Crystal, Symmetry, Method, Average volume per atom [Å³ per atom]
In3PAsSb, Imm2, DFT-r2SCAN, 29.6